Computed values

Compound & Space group & Case & Theory & Remark & Result \\
\hline
H$_{3}$PO$_{4}$ attack on a Cd(OH)(H$_{2}$O)$_{2}$-SH cluster representing CdS with Cd–S bond rupture in aqueous medium & - & direct reaction in 1 M etchant without forming an adduct, 3 extra explicit solvent waters & LC-ωPBE-D3(BJ)/SMD//B3LYP-D4 & this method missed its lab check; the metal has fewer neighbors than in many solids, so may react far more easily than its film; the metal may hold too few waters; ωB97M-V's barriers on metals are below measured ones & ΔG‡(25 °C, largest rise from reactants or any earlier minimum, incl. off-path) 51.3 kJ mol⁻¹; log10(k$_{Eyring}$/s⁻¹) per bond at 25 °C with 1 mol/L etchant 3.8 \\
Al occupying Si sites at the coincidence-lattice interface of tetragonal MoSi$_{2}$(110) against Ta-terminated TaN(0001) (WC structure) & - & solute on an Si site 3.4 Å from the interface, one per 0.71 nm², 4:9 cell match, 0.1° rotation, TaN strain 2.8% and 2.5% & r2SCAN & not checked against measurements; an idealized interface, with no sites tried inside the TaN & segregation energy relative to a substitutional site in bulk MoSi$_{2}$ (negative = favorable segregation) -0.07 eV \\
amorphous GaZnO_x (Ga/Zn = 5/1) & - & Ga atom (neighbours O at 1.86, 1.87 and 1.93 Å; H at 1.53 Å; nearest metal Ga at 2.81 Å; 1.53 Å from the defect) at interstitial H (charge -1; as H on metal; nearest metals Ga at 1.5 Å, Zn at 2.2 Å, Ga at 2.7 Å, Ga at 3.0 Å and Ga at 3.3 Å) & HSE06 on r2SCAN geometries & such values missed their lab check; a learned potential made the glass; usually not the lowest form at this charge; includes a lasting rearrangement of the glass & ⁷¹Ga quadrupolar coupling constant C_Q -32.9 MHz; asymmetry parameter η of the electric field gradient tensor 0.70 \\
SiHI$_{2}$* on Si-terminated NbSi$_{2}$(10$\bar{1}$2) precovered by CH$_{3}$O* at 7.8 nm⁻² & - & slab cell with a surface area of 1.53 nm² & r2SCAN+rVV10//rev-vdW-DF2 & the same calculation in rev-vdW-DF2 missed its lab check on clean surfaces; the surface itself rearranges; includes a transfer of charge that depends on the cell, and is probably overstated & formation energy w.r.t. HI(g) + SiH$_{4}$(g) + H$_{2}$(g) -1.09 eV \\
interstitial O atom close to the interface of a-Al$_{2}$O$_{3}$ with bixbyite-type In$_{2}$O$_{3}$(001) & - & 7.5 Å into the bixbyite In2O3 from interface 1, bonded to 1 In + 2 O at charge +2, bonded to 4 In at charge -2, Fermi level at the VBM of bixbyite In2O3, against O2 molecules & r2SCAN & one site in one model; not checked against measurements & formation energy for a defect charge of 0 1.61 eV \\
cubic BAs & No. 216 & Si$_{\mathrm{B}}$–C$_{\mathrm{As}}$ center, charge 0, C3v symmetry, local vibrational mode: the highest of 9 & r2SCAN & - & harmonic isotope shift ν(¹³C) − ν(¹²C) for substitution of the defect C atom -20.7 cm^-1; harmonic vibrational frequency shift on substituting ³⁰Si for the defect's ²⁸Si -1.9 cm^-1 \\
β-Si$_{3}$N$_{4}$(0001) with no adsorbed species & - & band of the antisymmetric C-H stretch of CH3 bonded to N (the 2nd highest in wavenumber of 3 such; one mode per cell) at the reacting site after the step SiMe3(NMe2) → SiMe3* + NMe2*, 1.5 nm² per periodic cell & r2SCAN+rVV10 & not checked against measurements; the product may have lower forms & IR band intensity per simulation cell (electric field along the surface normal) 5.6 km/mol \\
one Si atom on free-standing graphene with a trivacancy & - & - & r2SCAN+rVV10 & r2SCAN+rVV10 missed the one such barrier measured; bonds of the sheet break open; the top is no saddle, but the path's highest minimum & ΔE from the free atom to the saddle point for through-sheet diffusion -8.07 eV; TS energy for passing through the layer relative to the pristine-layer adatom -7.50 eV \\
adsorbed CH$_{3}$C(CH)NC(CH$_{2}$)NC(CH$_{2}$)CH$_{2}$ → adsorbed CH$_{3}$C(C)NC(CH$_{2}$)NC(CH$_{2}$)CH$_{2}$ + adsorbed H on η2-CuAl(001) with Al/Cu termination, lattice axes labelled so that b < c < a & - & - & rev-vdW-DF2 & not checked against measurements & reaction energy at infinite separation of the adsorbed species 0.56 eV \\
Cl-passivated Si(111) (one Cl per top-layer Si) after substitution of F for Cl at 7.8 nm⁻² & - & recoil ejection of F from the surface, 1.15 nm² slab at 0 K, outermost F launched along the outward normal, 1 bond to substrate Si & r2SCAN molecular dynamics & this method missed its lab check on differences between elements' cohesive energies & threshold recoil energy E$_{th}$ 6.68 eV; recoil-threshold to frozen-atom-removal energy ratio 1.17 \\
GaN & - & Sc$_{\mathrm{Ga}}$–Li$_{\mathrm{Ga}}$ center, M$_{tot}$ = 3 μ_B at q = +1, M$_{tot}$ = 2 μ_B at q = 0 & HSE06 & the same atoms are lower as another defect; the spin is unsure; from an extrapolated curve; such values missed their lab check & energy released on relaxing charge state +1 from the equilibrium geometry of charge state 0 to its own 0.54 eV; mean number of phonons emitted (Huang–Rhys factor) on relaxing in charge state +1 from the charge 0 geometry 14 \\
hydroxylated α-cristobalite SiO$_{2}$(101) (single silanols, 4.9 OH/nm²) & - & O atom (in C5CrO5; bonded to C) of the adsorbed product of the step Cr(CO)6 → Cr(CO)5* + CO, adsorbed at an areal density of 0.61/nm² & PBEsol ΔSCF on r2SCAN+rVV10 geometries & not checked against measurements; the product may have lower forms & ΔBE(O 1s) vs. O bonded to C in Cr(CO)$_{6}$(g) -1.66 eV \\
reaction SiI$_{2}$OC(CH$_{3}$)(CHC(CH$_{3}$)(O))* → SiIOC(CH$_{3}$)(CHC(CH$_{3}$)(O))* + I* on Sc/Si-terminated ScSi(010) (axes c < a < b) & - & - & harmonic transition-state theory on RPBE//rev-vdW-DF2 & further bonds break past the saddle & log₁₀ of the forward rate constant k$_{f}$ (s⁻¹) at 200 °C 11.3; log₁₀ of the forward rate constant k$_{f}$ (s⁻¹) at 300 °C 11.5; log₁₀ of the forward rate constant k$_{f}$ (s⁻¹) at 400 °C 11.7; log10(k$_{rev}$/s⁻¹) at 300 °C, per site at unit coverages 0.7 \\
Li substituting for Cu in amorphous Cu$_{50}$Zr$_{50}$ & - & averaged over sites & r2SCAN & not checked against measurements; a learned potential made the glass; only 1 site gave a value; sites were chosen for an easy hop of the host's atom & energy gained on bringing a Cu vacancy from far away to a neighbouring site 0.05 eV \\
hydroxylated hexagonal La2O3(0001), with 10.0 OH per nm² & - & band of the bend of OH bonded to Hf and two La (the highest in wavenumber of 4 such; one mode per cell) at the reacting site before the step O-HfCl3* + H2O → O-HfCl2(OH)* + HCl (earlier: HfCl4 binds at O-H and loses Cl as HCl), 1.2 nm² cell & r2SCAN+rVV10 & not checked against measurements; one of several forms of this termination & IR band intensity per simulation cell (electric field along the surface normal) 64 km/mol \\
Ir (fcc) sigma-7 (321)[$\bar{1}$11] symmetric tilt grain boundary with Ag solute & - & solute swapped for an Ir atom 1.4 Å from the plane of the boundary, one per 0.83 nm² of boundary area & r2SCAN & this method missed its lab check & dopant or impurity segregation energy, bulk Ir substitutional site as zero (negative if trapped) -0.41 eV \\
amorphous GaZnO_x (Ga/Zn = 1/5) & - & O atom (bonded to 1 Ga and 3 Zn; 2.11 Å from the defect) at interstitial H (charge -1; as a hydroxyl; nearest metals Zn at 2.3 Å, Zn at 2.3 Å, Zn at 2.4 Å, Zn at 2.4 Å and Zn at 2.5 Å) & HSE06 on r2SCAN geometries & such values missed their lab check; a learned potential made the glass; it may ionize in a larger cell; metals trap two of the electrons, and in HSE06 such forms are almost never as stable as charge +1; includes a lasting rearrangement of the glass; the sign means little, as η is near 1 & oxygen-17 quadrupolar coupling C_Q -2.78 MHz \\
pristine (111) facet of Rh & - & ordered monolayer of the phosphonic acid C18H39O3P (R-PO(OH)2 → RPO3H* + ½ H2, R = octadecyl), areal density 3.22 nm⁻², 1-molecule supercell & rev-vdW-DF2 & this kind of calculation missed its lab check; such tilts were far too large & angle between the chain axis and the surface normal 55 degrees \\
gaseous Si(OMe)3(OCH2CF3) & - & name: trimethoxy(2,2,2-trifluoroethoxy)silane & binary-encounter-Bethe (BEB) theory on G0W0 levels//ωB97X-D3(BJ) & this method missed its lab check & σ$_{max}$ (total electron-impact ionization) 25.3 Å² \\
unsupported (010) nanosheet comprising 6 cationic layers of orthorhombic Pca21-Hf$_{0.5}$Zr$_{0.5}$O$_{2}$ & - & polar axis along c, alternating Hf and Zr planes, 3 H$_{2}$O adsorbed per 27 Å² surface cell on each side & r2SCAN+rVV10 & not checked against measurements; some molecules are loosely bound and turn easily; sensitive to the arrangement of H; the k-mesh can miss a band edge & electron affinity (EA) from the bulk conduction band minimum, higher-vacuum-level face 1.83 eV; electron affinity E$_{vac}$ − E$_{C}$ (bulk E$_{C}$, lower of the two faces' vacuum levels) 1.77 eV \\
bare ($\bar{1}$11) surface of monoclinic ZrO$_{2}$ & - & ligand transfer O* + COF2 → O-COF* + F*, which hands F to a top Zr atom (originally bonded to 6 O), 1.33 nm² slab cell & transition-state theory on RPBE//r2SCAN+rVV10 & not checked against measurements; a higher saddle may lie on the way; a lower path may exist; the ligand ends on another atom; the saddle covers only a later part of the step & log10 k (k in s⁻¹) at 150 °C, starting from the adsorbed state 8.5; log10 k (k in s⁻¹) at 250 °C, starting from the adsorbed state 9.2; log10 k (k in s⁻¹) at 350 °C, starting from the adsorbed state 9.7 \\
α-Al$_{2}$O$_{3}$(1$\bar{1}$02) (initially bare) after replacement of 0.8 O/nm² with 2 Br per O & - & reaction O(surface) + Br2(g) → 2 Br(surface) + 1/2 O2(g), 1.22 nm² slab cell & rev-vdW-DF2//r2SCAN+rVV10 & not checked against measurements & mean energy change of the reaction on going from zero to this coverage 0.54 eV \\
Sc adatom on a free-standing GaSe monolayer containing a single top-layer Se vacancy & - & adsorption from the upper side, 63 sheet atoms per supercell & HSE06+rVV10 on r2SCAN+rVV10 geometries & - & HOMO energy relative to the vacuum level on the atom's side -5.02 eV; bottom empty electronic level, measured from the vacuum level on the side where the atom sits -3.74 eV \\
HfO$_{2}$ on In$_{3}$GaZn$_{2}$O$_{8}$ (both amorphous) & - & O atom (bonded to 2 Hf at 2.03 to 2.04 Å and 1 Zn at 2.07 Å; 2.4 Å from the defect's centre; 1.5 Å into the amorphous HfO2 from the interface) at an O vacancy with added NH (charge 0; 0.1 Å into the amorphous In3GaZn2O8 from the interface) in a stack & r2SCAN ΔSCF on HSE06 geometries & atoms' shifts narrowly missed their lab check; one small model of the interface; a lower structure may be missing & O 1s core-level shift with respect to the mean binding energy in the interior of a-HfO$_{2}$ without the defect -0.81 eV \\